- amorphous InGaZnO$_4$ generated with a cooling rate of 270 K/ps, O atom (bonded to 1 In and 3 Zn; 2.67 Å from the defect) at an O vacancy holding two H (charge 0; as two H on metals; the missing O was bonded to 1 In, 1 Ga and 2 Zn; nearest metals Ga at 1.8 Å, Zn at 2.0 Å, In at 2.2 Å, Zn at 2.3 Å and In at 3.6 Å): r2SCAN meta-GGA (remark: such values missed their lab check; a learned potential made the glass) oxygen-17 quadrupolar coupling C_Q 1.29 MHz, η$_Q$ 0.44
- non-crystalline In–Ga–Zn oxide with [In]:[Ga]:[Zn] = 3:1:2, O atom (bonded to 2 In and 2 Zn; 2.59 Å from the defect) at interstitial H (charge -1; as a hydroxyl; nearest metals Zn at 2.3 Å, Zn at 2.5 Å, In at 2.8 Å, In at 2.8 Å and Zn at 2.9 Å): r2SCAN meta-GGA (remark: such values missed their lab check; a learned potential made the glass; it may ionize in a larger cell; metals trap two of the electrons, and in HSE06 such forms are almost never as stable as charge +1) oxygen-17 quadrupolar coupling C_Q 3.80 MHz, η$_Q$ 0.52